r²SCAN molecular dynamics predicts that one impact of a neutral 50 eV Ar atom on α-quartz SiO2(0001) with 9.7 geminal silanols per nm², after 9.7 exchanges per nm² of OH for F (incident along the normal, aimed at a point 0.1 Å from the highest Si atom, on a line that passes 0.91 Å from F 1.3 Å above the top and 0.10 Å from Si at the top, slab at 0 K, at the moment of the greatest force on the projectile) (remark: one trajectory, not a mean) has a force acting on the projectile of 41.3 eV/Å, a distance from the impinging particle to its closest silicon neighbor of 1.55 Å, a depth of the projectile relative to the highest host atom (positive below, negative above) of -1.31 Å and a projectile kinetic energy of 12.33 eV.
HISS gives tungsten at the aluminum position in corundum (Al2O3) (net spin 0 μB at charge +3 and 1 μB at charge +2) (remark: the carrier changes its orbital on the way; a lower state was found; such barriers missed their lab check, and real ones can be far lower) a hole capture barrier E_b (classical, CCD, initial charge state q = +2) of 0.40 eV and a Marcus hole-capture barrier, q = +2 of 0.35 eV.
optB88-vdW//rev-vdW-DF2 predicts that Ir(acac)(CO)2 adsorbed on Ir(211) precovered with 2.2 Si per nm² (1.82 nm² cell, acac: acetylacetonate) (remark: the same calculation in rev-vdW-DF2 missed its lab check on clean surfaces; it binds differently on the clean surface) has an adsorption energy difference from the bare surface (positive if weaker) of 0.93 eV.
r²SCAN on HSE06 geometries gives Si on Hf's site next to Ti on Hf's site in HfO2 (space group Pca21) (charge +1, spin 1/2, about C1 symmetry, nucleus: Hf with 7 O at 2.00 to 2.47 Å, 2.47 Å from the atom with the most spin) (remark: a lower, rearranged state exists; the electron may be partly the host's own; the isotropic part lacks core polarization) a ¹⁷⁷Hf isotropic hyperfine parameter a_iso of -5.08 MHz and a dipolar ¹⁷⁷Hf hyperfine coupling constant T (A∥ = a_iso + 2T) of -0.08 MHz.
DFT-r2SCAN predicts that Fe_In with added H near the a-HfO2/a-In2O3 interface (3.0 Å into the amorphous In2O3 from interface 1) (remark: one site in one model; not checked against measurements) has an E_b(H) at constant q = +1 (vs. free H atom, E_b > 0 means bound) of 4.18 eV and an energy released on binding a free H atom, with the Fermi level at the conduction-band minimum of amorphous In2O3 of 4.18 eV.
DFT-r2SCAN predicts that substitutional chlorine in Rh (space group Fm-3m, cubic) (108-site supercell) has a q_Bader(Cl) of -0.40 e, a minimum Cl-Rh distance of 2.43 Å, an off-centre shift of chlorine relative to its lattice site of 0.39 Å, a number of atoms in the first coordination shell around Cl of 7, an Ω_rel of 4.0 Å³ and a minimum eigenvalue of the force-dipole tensor of 6.6 eV.
DFT-r2SCAN gives iron hopping between interstitial positions in Zr (space group P6_3/mmc, hexagonal) (remark: not checked against measurements; activation energies built on it missed their lab check) a migration energy along [001] of 0.27 eV and an E_m (3D) of 0.36 eV.
transition-state theory on r²SCAN+rVV10 gives the etch step (*Ge)(*GeCl)(*Si)SiCl → (*Ge)(*Si)SiCl2 + *Ge (Cl moving from its neighbour; once the site has reacted with 1 Cl2) on clean Si0.5Ge0.5(100) p(2×2) with asymmetric dimers (1.22 nm² cell) (remark: this method missed its lab check on barriers; one random arrangement of the alloy) a lg(k/s⁻¹) for surmounting the energy barrier at 25 °C of -8.4, a lg(k/s⁻¹) for surmounting the energy barrier at 250 °C of 0.8 and a lg(k/s⁻¹) for surmounting the energy barrier at 600 °C of 5.6.
r²SCAN with a full core hole gives an O atom (neighbours Zn at 1.96 Å (which has 5 O), In at 2.10 Å (6 O), In at 2.22 Å (6 O)) in amorphous 3:1:2 indium-gallium-zinc oxide (defect-free, quenched sample 6, 1 eV broadening, energy scale calibrated to ZnO's measured peak) (remark: such values missed their lab check; a learned potential made the glass) an oxygen K-edge XAS onset (0.25 Mb cross-section threshold) of 531.00 eV, an E_centroid (O K-edge XAS, 528–548 eV) of 538.45 eV, a photon energy of the 1st of 3 absorption maxima at the oxygen K edge of 533.6 eV, an E_peak (O K-edge XAS, 2nd of 3 peaks) of 537.7 eV and an energy of the 3rd of 3 peaks in the O K-edge XAS spectrum of 541.6 eV.
PBEsol on r²SCAN+rVV10 geometries gives a free-standing (100) film of 6 cation layers cut from polar orthorhombic (Pca21) ZrO2 (polar axis c, 1×2 cell, bare, doped with 1 Be for Zr and 1 O vacancy per 51 Å² cell, dopants in the second cation layer) (remark: not checked against measurements) a solution energy per Be from wurtzite-type (B4) BeO, precipitating monoclinic ZrO2 of 1.253 eV per Be and an E_vac offset change vs. undoped film (dopant-side face − far face) of 0.21 eV.
r²SCAN+rVV10 predicts that beryllium-doped Hf0.5Zr0.5O2 in the polar Pca2_1 phase, Be on 3.12% of cation sites with compensating V_O on 1.56% of O sites ((001) film at -2% biaxial strain, one quasi-random Zr16Hf15BeO63 cell, uniform polarization reversal through the tetragonal structure) (remark: this method missed its lab check; real films switch at far lower fields) has an intrinsic coercive field for forward switching, from the steepest slope of the energy path of 13.8 MV/cm and an E_c (intrinsic, max. path slope, backward) of 8.2 MV/cm.
DFT-r2SCAN gives platinum at the lanthanum position in cubic La2O3 (on the 24d site with 6 O neighbours at a mean 2.45 Å) (remark: the spin is unsure) a number of unpaired electrons in the -3 charge state of 0.0, an on-site magnetic moment of Pt in the +4 charge state, integrated over the PAW sphere of 0.93 μB, an on-site magnetic moment of Pt in the +3 charge state, integrated over the PAW sphere of 0.76 μB, an on-site magnetic moment of Pt in the +2 charge state, integrated over the PAW sphere of 0.43 μB and an on-site magnetic moment of Pt in the 0 charge state, integrated over the PAW sphere of 0.55 μB.
r²SCAN-D4/SMD//B3LYP-D4 gives the wet-etch step in which water, helped by HF, breaks the Si-O bond of Si(OH)3-OH in aqueous solution (3 further explicit waters, etchant at 1 mol/L, associative path) (remark: this method missed its lab check; in ωB97M-V/SMD it lies below a neighboring minimum, so is no barrier from that side) a relative Gibbs energy of TS2 (hydrogen transfer, 25 °C, separated reactants as zero) of 64.1 kJ mol⁻¹, a G(TS3, H transfer) − G(isolated reactants) at 25 °C of 65.2 kJ mol⁻¹ and a Gibbs free energy of TS4 (Si–O cleavage and H transfer) relative to the separated reactants at 25 °C of 59.0 kJ mol⁻¹.
DFT-r2SCAN gives a vacancy–phosphorus defect pair (V_N–P_N) in wurtzite GaN (net spin 1 μB at charge 0 and 0 μB at charge -1) (remark: such values missed their lab check) an emission bandwidth at 0 K for hole capture by a center of charge -1 of 0.38 eV.
r²SCAN-D4/SMD//B3LYP-D4 predicts that the aqueous cleavage of the Ge-H bond of Ge(GeH3)3-H (a cluster model of germanium) by acid hydrolysis with H3O⁺ (3 further explicit waters, etchant at 1 mol/L, direct path with no adduct) (remark: this method missed its lab check; the change with temperature is unreliable; ωB97M-V's barriers for Ge and SiGe are far above those from measured etch rates) has a decadic logarithm of the Eyring–Polanyi rate per bond in s⁻¹ at 80 °C with etchant at 1 mol dm⁻³ of -8.5 and a decadic logarithm of the Eyring–Polanyi rate per bond in s⁻¹ at 160 °C with etchant at 1 mol dm⁻³ of -6.2.
rev-vdW-DF2 predicts that PF3-precovered (3.7 nm⁻²), Si-terminated Mo3Si(110) with adsorbed SiH3N(CH3)2 (1.35 nm² cell) (remark: the layer rearranges into a higher form than its reference, and a lower one may exist) has a longest intra-adsorbate Si-H bond length of 1.72 Å.
harmonic transition-state theory on r²SCAN+rVV10//rev-vdW-DF2 gives the reaction Ru(CH3)Cp(CO)2* → Ru(CH2)Cp(CO)2* + H* on Ru(0001) precovered with 10.1 H per nm² (1.59 nm² cell) (remark: the same calculation in rev-vdW-DF2 missed its lab check on clean surfaces' barriers; the search may have missed a lower arrangement of the layer; may be too fast, as any rise to the separated fragments isn't counted) a 200 °C forward rate constant, log10(k/s⁻¹) of 9.3, a 300 °C forward rate constant, log10(k/s⁻¹) of 10.0, a 400 °C forward rate constant, log10(k/s⁻¹) of 10.4 and a log10 γ (reaction probability per gas-phase collision with the surface, no blocking by the layer, 300 °C) of 0.0.
rev-vdW-DF2 gives the band of the O-H stretch of OH bonded to Mo and two Zr (one mode per cell) at the reacting site after the step O-H* + MoO2Cl2 → O-MoO2Cl* + HCl on ZrO2(001) (monoclinic, hydroxylated, 7.5 bridging OH/nm²) (1.1 nm² cell) (remark: not checked against measurements; the product may have lower forms) a per-cell infrared absorption intensity for light polarized normal to the surface of 6.7 km/mol.
DFT-HSE06 gives threefold-coordinated Ge (three Ge neighbours) with added F near the interface of nitrogen-incorporated GeO2 on Ge(001) (0.9 Å into the Ge from interface 2) (remark: one site in one model; shallow levels aren't counted; a lower structure may be missing) an equilibrium charge state for any Fermi level position in the Ge gap of 0.00 e.
TASK on r²SCAN+rVV10 geometries predicts that a metal-ferroelectric-metal stack of (111)-oriented Pca2_1 Hf0.5Zr0.5O2 and Pt(111) electrodes at zero bias (6 cation planes thick, ordered alloy, fcc Pt strained to fit the film, abrupt single-domain model, polarization counted from cubic fluorite, with Al in place of all the outermost cations and 1/2 O removed for each outermost cation at its top interface, polarized away from the top interface) (remark: not checked against measurements; an electrode reconstructed; an electrode reconstructed in the reference capacitor) has a Δ(E_CBM − E_F) at the top interface relative to the stoichiometric termination of 0.03 eV.
HSE06 on r²SCAN+rVV10 geometries gives silicon and cerium co-doped Hf0.5Zr0.5O2, monoclinic P21/c polymorph, 3.12% and 3.12% of cation sites respectively (stress-free, one quasi-random Hf15Zr15SiCeO64 cell) (remark: not checked against measurements) a HOMO energy relative to the polar Pca2_1 phase, anion-aligned of 0.02 eV and a conduction band minimum relative to that of the polar Pca21 phase (aligned at the anions) of 0.16 eV.
r²SCAN+rVV10 predicts that adsorption of W(CO)6 on fluorinated anatase TiO2(101) bearing 5.2 terminal and 5.2 bridging F per nm² (coverage 0.86 per nm², intact) (remark: not checked against measurements; the gap nearly closes, so it's sensitive to the cell and method) has a binding energy to the surface (negative if bound) of -0.52 eV.
DFT-HSE06 predicts that a hafnium–calcium defect pair (Hf_Al–Ca_Al) in w-AlN (charge +1, spin 1/2, about C1 symmetry, nucleus: Ca with 5 N at 2.16 to 2.76 Å, part of the defect, 2.19 Å from the atom with the most spin) (remark: the isotropic part lacks core polarization) has a ⁴³Ca principal hyperfine constant A_1 (smallest in magnitude) of -8.92 MHz, a Ca-43 hyperfine principal value with the intermediate modulus of -9.10 MHz and a Ca-43 hyperfine principal value with the largest modulus of -35.8 MHz.
RPBE//rev-vdW-DF2 gives Ru(CH3)F4* dissociation into RuF4* and CH3* on the Al/Ru-terminated RuAl(110) surface (remark: the barrier may be far too high, as the top wasn't joined to the reactant; no saddle, as the path falls straight to the products) a maximum energy along the proposed reaction path, relative to the adsorbed reactant of 0.44 eV.